With LDA, we obtain for a (111) superlattice of rock-salt MgO and CaO (1 and 1 cation planes in turn, stress-free, space group R-3m, pseudocubic axes a ≤ b ≤ c) (remark: the same calculation in r2SCAN+rVV10 missed its lab check) a soft-mode frequency along a of 336 cm-1, a soft-mode frequency along b of 336 cm-1, a soft-mode frequency along c of 336 cm-1, a soft-mode share of the ionic permittivity along a of 0.67, a soft-mode share of the ionic permittivity along b of 0.67 and a soft-mode share of the ionic permittivity along c of 0.67.
Calculations on N2O adsorbed on the Cu (111) facet with r2SCAN+rVV10//rev-vdW-DF2 (remark: the same calculation in rev-vdW-DF2 missed its lab check) yield an adsorption energy (negative if bound) of -0.22 eV and a formation energy (against NH3(g), H2O(g) and H2(g)) of 4.67 eV.
Calculations on the reactant complex (RC) of the protolysis CuCl(g) + H2O2(g) → Cu(OOH)(g) + HCl(g) (singlet) with ωB97X-D3(BJ) yield a H-Cl distance (bond that the reaction forms) of 4.55 Å and a H-Cl Mayer bond order (bond that the reaction forms) of 0.00.
With r2SCAN, we obtain for an In atom (neighbours O at 2.09, 2.10, 2.13, 2.14 and 2.15 Å; nearest metal Ga at 3.30 Å; 5.22 Å from the defect) at an O vacancy (charge +1; the missing O was bonded to 1 In, 1 Ga and 2 Zn; nearest metals Zn at 2.1 Å, Zn at 2.1 Å, In at 2.5 Å, Ga at 2.9 Å and Ga at 3.2 Å) in amorphous multicomponent oxide with In, Ga and Zn cations in a mole ratio of 3:1:2 (remark: not checked against measurements; a learned potential made the glass; it may ionize in a larger cell; this method's Ga and In couplings were 30 to 70% too small in two measured radicals; the isotropic part lacks core polarization; this form is never the stable one in HSE06) an isotropic ¹¹⁵In hyperfine coupling of 195 MHz, a principal ¹¹⁵In hyperfine value (smallest in size) of 193 MHz, a principal ¹¹⁵In hyperfine value (middle in size) of 194 MHz and a principal ¹¹⁵In hyperfine value (largest in size) of 198 MHz.
With ωB97M-V/SMD//B3LYP-D4, we obtain for HF-assisted hydrolysis of the Si-Cl bond of Si(SiH3)3-Cl (cluster model of halogen-etched Si) in water (3 further explicit waters, etchant at 1 mol/L, an alternative to the lowest path found, direct path with no adduct) (remark: this method missed its lab check) a Gibbs energy barrier at 25 °C (largest rise from the reactants or any minimum reached first) of 41.6 kJ/mol.
With HSE06, we obtain for HfNiGe (Pnma) (r2SCAN structure, axes b < a < c) (remark: its Fermi surface is small, so slight doping could change this greatly) a mean Fermi velocity of 4.34 ×10⁵ m/s.
Calculations on V_O in a-In-Ga-Zn-O (In:Ga:Zn = 1:2:1) (171-atom sample no. 4) with HSE06 (relaxed in HSE06) + transition-state theory with r2SCAN prefactors (remark: a learned potential made the glass; not checked against measurements; corrected for the glass's own relaxation) yield a log10 of the defect's diffusivity in cm²/s (charge +2, at 100 °C) of -27.0, a log10 of the defect's diffusivity in cm²/s (charge +2, at 200 °C) of -21.7, a log10 of the defect's diffusivity in cm²/s (charge +2, at 300 °C) of -18.1 and a log10 of the defect's diffusivity in cm²/s (charge +2, at 400 °C) of -15.6.
With r2SCAN+rVV10, we obtain for NH3 on a fluorinated rutile SnO2(110) slab with 4.7 terminal and 4.7 bridging F per square nanometre (coverage 0.78 per nm², intact) a deformation energy of the surface of 1.08 eV, a deformation energy of the adsorbate of 0.01 eV, an interaction energy of the deformed adsorbate and surface of -2.33 eV, a nonlocal dispersion term of the adsorption energy of -0.18 eV, a zero-point energy change on adsorption of 0.16 eV and a highest harmonic wavenumber of the adsorbate of 3545 cm-1.
Calculations on polar orthorhombic (Pca21) HfO2 with Sc on 12.5% of the cation sites and compensating vacancies on 3.12% of the O sites ((111) film at +2% biaxial strain, one quasi-random Hf28Sc4O62 cell, single domain, axis 1 the long one and 3 along the polarization as counted from fluorite) with PBEsol (remark: not checked against measurements) yield an elastic constant C11 of 312 GPa, an elastic constant C22 of 354 GPa, an elastic constant C33 of 353 GPa, an elastic constant C23 of 108 GPa, an elastic constant C13 of 81 GPa and an elastic constant C12 of 116 GPa.
With r2SCAN+rVV10, we obtain for the reaction Hhfac → hfac* + H* (by O-H scission, with the H going to the surface's N; Hhfac = hexafluoroacetylacetone (enol)) on pristine TiN(100) (1.16 nm² cell) (remark: not checked against measurements) a reaction energy (from the separated reactants to the adsorbed products) of -2.98 eV.
Calculations on a Ga atom (neighbours O at 1.86, 1.87, 1.90, 1.94 and 2.22 Å; nearest metal Ga at 3.15 Å; 4.26 Å from the defect) at an O vacancy holding one H (charge 0; as H on metal; the missing O was bonded to 3 In; nearest metals In at 1.9 Å, In at 2.1 Å, Ga at 3.2 Å, In at 3.3 Å and In at 3.5 Å) in amorphous In-Ga oxide (In:Ga = 1:1) with LAK on r2SCAN geometries (remark: a learned potential made the glass; it may ionize in a larger cell; this form is never the stable one in HSE06) yield a net s spin on the atom (in its PAW sphere) of 0.005 electrons, a net p spin on the atom (in its PAW sphere) of 0.005 electrons and a net d spin on the atom (in its PAW sphere) of 0.002 electrons.
With scalar-relativistic ωB97M-V, we obtain for an isolated neutral Ar–Co atom pair (lowest electronic state found, relative to the separate atoms) (remark: not checked against measurements) an interaction energy (0.5 Å apart) of 936.4 eV, an interaction energy (0.6 Å apart) of 524.5 eV, an interaction energy (0.7 Å apart) of 286.8 eV, an interaction energy (0.8 Å apart) of 165.1 eV, an interaction energy (0.9 Å apart) of 101.4 eV and an interaction energy (1 Å apart) of 65.80 eV.
Calculations on a Re adatom on W(211) with r2SCAN+rVV10 (remark: this method missed its lab check on barriers; the program warned about an electronic state; the slab's magnetism may be an artefact) yield a hopping diffusion barrier in the easiest direction of 0.951 eV.
With LC-ωPBE-D3(BJ)/SMD//B3LYP-D4 with no outer waters, we obtain for the aqueous half-reaction [MoO2F2(H2O)2] + H⁺ + e⁻ ⇌ [MoOF2(OH)(H2O)2] (remark: the same calculation in ωB97M-V/SMD missed its lab check; the method's mean absolute error on like measurements is 0.44 V; a structure keeps a stray imaginary mode) a standard reduction potential vs SHE of 0.31 V.
Calculations on the TS of the protolysis Co(CH2CHCH2)(CO)3(g) + CH3OH(g) → Co(CH3O)(CO)3(g) + CH3CHCH2(g) (singlet path) with ωB97X-D3(BJ) yield a Co-C distance (breaking bond) of 2.17 Å, a Co-C Mayer bond order (breaking bond) of 0.80, a H-O distance (breaking bond) of 1.21 Å, a H-O Mayer bond order (breaking bond) of 0.42, a Co-O distance (forming bond) of 1.94 Å and a Co-O Mayer bond order (forming bond) of 0.53.
Calculations on the aqueous cleavage of the Si-N bond of Si(NH2)F2-NH2 (a cluster model of silicon nitride) by acid hydrolysis with H3O⁺ (3 further explicit waters, etchant at 1 mol/L, associative path) with ωB97M-V/SMD//B3LYP-D4 (remark: this method missed its lab check; another path, with a much lower barrier, may be taken instead; ωB97M-V's Si-N barriers are far below those from measured etch rates) yield a gas-phase electronic part of the Gibbs energy barrier at 25 °C of 82.1 kJ/mol, a continuum solvation part of the Gibbs energy barrier at 25 °C of -12.5 kJ/mol, a zero-point part of the Gibbs energy barrier at 25 °C of -10.0 kJ/mol, a thermal enthalpy part of the Gibbs energy barrier at 25 °C of 0.7 kJ/mol and an entropic (-TΔS) part of the Gibbs energy barrier at 25 °C of -1.8 kJ/mol.
Calculations on AlH2* dissociation to AlH* + H* at the (0001) surface of ruthenium with harmonic transition-state theory on optB88-vdW//rev-vdW-DF2 (remark: the same calculation in rev-vdW-DF2 missed its lab check on barriers) yield a log10 of the forward rate constant in s⁻¹ (200 °C) of 13.0, a log10 of the forward rate constant in s⁻¹ (300 °C) of 13.1, a log10 of the forward rate constant in s⁻¹ (400 °C) of 13.1 and a log10 of the backward rate constant in s⁻¹ (300 °C, per site at unit coverages) of 13.0.
With DD-r2SCAN, we obtain for P substituting for Si in beta-Si3N4 (P6_3/m) (net spin 1 μB at charge -2 and 0 μB at charge -3) (remark: it has rearranged away from the named sites; one charge is never the lowest (negative U); such values missed their lab check) a relaxation energy (charge -2, from the geometry of charge -3) of 1.39 eV, a Huang Rhys factor (charge -2, from the geometry of charge -3) of 28, an effective phonon energy (charge -2, along the -2/-3 configuration coordinate) of 46 meV, a relaxation energy (charge -3, from the geometry of charge -2) of 1.34 eV, a Huang Rhys factor (charge -3, from the geometry of charge -2) of 23 and an effective phonon energy (charge -3, along the -2/-3 configuration coordinate) of 54 meV.
With RPBE//r2SCAN+rVV10, we obtain for the reaction AgI(PMe3)* → AgI(PMe3)(g) at the added Ag atom (originally bonded to 3 Ag) on Ag(111) with one atom added on the surface (1.80 nm² cell) (remark: not checked against measurements) a desorption energy of the etch product of 0.41 eV.
Calculations on CH3C(CH2)NCHC_ads → CH3C(CH)NCHC_ads + H_ads on silicon-terminated CoSi2(111) with rev-vdW-DF2 yield a C-H distance in the transition state (breaking bond) of 1.67 Å, a magnitude of the transition state's imaginary frequency (rigid slab) of 536 cm-1, a net Bader charge on the adsorbate in the transition state of -2.17 e and a zero-point correction to the forward barrier of -0.11 eV.
With r2SCAN, we obtain for fcc Ir(111) with one surface Ir vacancy per cell (102 Å² surface cell) (remark: not checked against measurements) a fraction of reflected electrons that keep their in-plane wavevector of 0.61 and a fraction of electrons reflected into another band of 0.44.
Calculations on the gas-phase dissociation iPr-amd⁺ (rearranged) → (CH3)2CHNC(CH3)N + iPr⁺ (parent molecule: the neutral radical of the N,N'-diisopropylacetamidinato ligand) with ωB97M-V//ωB97X-D3(BJ) (remark: not checked against measurements) yield a dissociation energy at 0 K of 4.87 eV.
Calculations on aqueous complex formation ([Sn(H2O)5]^2+ + HPO4^2- = [Sn(HPO4)(H2O)3] + 2 H2O) (ligand, in any protonation state: phosphate) with PBE0-D3(BJ)/SMD//B3LYP-D4 with no outer waters (remark: the same calculation in ωB97M-V/SMD missed its lab check; the method's mean absolute error on like measurements is 8.8 log units) yield a log10 of the binding constant at 25 °C of 21.8.
Calculations on a C atom (in C5H5Mg; bonded to H, 2 C and Mg; one of 5 alike) of reacted MgCp2 (split into C5H5Mg (on Ni) and C5H5 (on Ni and Si)) on bare (010) surface of NiSi (space group Pnma, b < a and b < c) (coverage 0.89 per nm²) with PBEsol ΔSCF on r2SCAN+rVV10 geometries (remark: not checked against measurements; the thin slab distorts; the surface is metastable, as it has a lower form; other products may be lower; a charge-transfer final state, so the main line may lie higher) yield a core-level C 1s binding-energy shift (relative to C bonded to H, 2 C and Mg in gaseous MgCp2, after adding the adsorbate-free surface's work function) of -0.84 eV.
With RPBE//r2SCAN+rVV10, we obtain for the reaction O-HfCl3* + HCOOH → O-HfCl2(O2CH)* + HCl (co-reactant's ligand exchange; following O-H* + HfCl4 → O-HfCl3* + HCl; the grafted Hf is bonded to one O and one OH of the surface) on silanol-terminated SiO2(101) in the α-cristobalite structure, α_OH = 4.9 OH/nm² (single silanols only) (1.63 nm² cell) (remark: not checked against measurements) an adsorption energy before reaction (negative if bound) of -0.32 eV, a reaction energy (from the separated reactants to the separated products) of 0.18 eV, a reaction energy (from the separated reactants to the separated products, at the best site found) of 0.08 eV, a reaction energy (from the separated reactants to the adsorbed products, before desorption) of 0.26 eV and a desorption energy of the gaseous product of -0.08 eV.
With HSE06 on r2SCAN geometries, we obtain for LiNbO3 (R3c) (LiNbO3-type structure, in uniaxial strain normal to (11-20), lateral lattice held) (remark: on a coarse k-mesh that may miss the band edges) a band gap (at r2SCAN's highest stress) of 4.78 eV.
Calculations on a Na interstitial in Zn2SnO4 (P4_122) with HSE06 yield a distance from the Na atom to its nearest neighbour, O (charge +1) of 2.11 Å.
Calculations on a Si atom (bonded to 3 C and Cl) of intact adsorbed SiMe3Cl on bare Si(100) in the p(2×2) buckled-dimer reconstruction (coverage 0.85 per nm²) with PBEsol ΔSCF on r2SCAN+rVV10 geometries (remark: its lab check passed, but had no case like this; at best metastable, as a reacted form is lower; less sure, as electrons probably drifted into a level that the hole pulls down) yield a core-level Si 2p3/2 binding energy (from the vacuum level of the adsorbate-free surface, calibrated to one measured line) of 106.82 eV and a core-level Si 2p3/2 binding-energy shift (relative to the substrate's own line) of 2.48 eV.
With r2SCAN, we obtain for a Zn atom (bonded to 4 O; 3.29 Å from the defect) at an O vacancy (charge +2; the missing O was bonded to 1 In and 3 Zn; nearest metals In at 2.0 Å, Zn at 2.0 Å, Zn at 2.3 Å, Zn at 3.1 Å and Zn at 3.2 Å) in underdense amorphous InGaZnO4 of density 4.75 g/cm³ (remark: not checked against measurements; a learned potential made the glass; without the cell's charged background, about 0.2 eV higher per unit of positive charge; with the core hole its sign may differ) an initial-state Zn 1s binding-energy shift (relative to its element's mean in the defect-free film) of -0.29 eV and an initial-state Zn 1s binding-energy shift (relative to the same atom without the defect) of -0.09 eV.
Calculations on Si (Fd-3m) with In on 0.463% of the Si sites (2.3×10²⁰ cm⁻³) (periodic array of neutral dopants, at the undoped r2SCAN lattice, no spin-orbit coupling) with TASK on r2SCAN geometries (remark: not checked against measurements) yield a Fermi level below the valence band edge of 0.114 eV and a Fermi level below the conduction band edge of 1.066 eV.
Calculations on the aqueous conversion of [Ti(PO4)(OH)3(H2O)]²⁻ (distorted octahedral, singlet, ligand bound by 2 phosphoryl O) to [TiO(HPO4)(OH)2]²⁻ (square pyramidal, singlet, ligand bound by 2 phosphoryl O, protonated at phosphoryl O) (balanced by liquid water; ligand, in any protonation state: phosphate) with ωB97M-V/SMD//B3LYP-D4 with no outer waters (remark: not checked against measurements) yield a standard Gibbs energy change at 25 °C of -1.7 kJ/mol.
With r2SCAN, we obtain for a Ga atom (neighbours O at 1.88, 1.90 and 1.92 Å; H at 1.71 Å; nearest metal Ga at 3.10 Å; 1.71 Å from the defect) at an O vacancy holding one H (charge 0; as H on metal; the missing O was bonded to 3 Ga; nearest metals Ga at 1.8 Å, Ga at 1.8 Å, Ga at 1.9 Å, Ga at 3.1 Å and Ga at 3.7 Å) in am-Ga2O3 (remark: a learned potential made the glass; this form is never the stable one in HSE06) a net s spin on the atom (in its PAW sphere) of 0.013 electrons, a net p spin on the atom (in its PAW sphere) of 0.022 electrons and a net d spin on the atom (in its PAW sphere) of 0.010 electrons.